Simulation summary

At the HSE06 on r2SCAN geometries level, an O atom (bonded to 2 Ga and 2 Zn; to 2 Ga and 1 Zn without the defect; 3.54 Å from the defect) at an O vacancy (charge 0; the missing O was bonded to 2 In, 1 Ga and 1 Zn; nearest metals Zn at 1.8 Å, In at 1.9 Å, In at 2.7 Å, Ga at 3.3 Å and Ga at 3.5 Å) in amorphous phase of InGaZnO$_4$ (270 K/ps quench) (remark: such values missed their lab check; a learned potential made the glass; includes a lasting rearrangement of the glass) shows a ¹⁷O NMR quadrupolar coupling parameter C_Q of 3.51 MHz. At the r2SCAN+rVV10 level, the etch step (*Si)SiF3 → *SiF + SiF2(g) (SiF2 leaving; once the site has reacted with 2 F2) on (2×1) Si(100) with F on every dimer atom, one each (1.18 nm^2 surface supercell) (remark: this method missed its lab check on barriers) shows a barrier height of 2.24 eV, an E$_a$,rev (from the adsorbed products) of 0.09 eV and an overall energy barrier, desorption included (largest energy rise from any state to any later state) of 2.53 eV.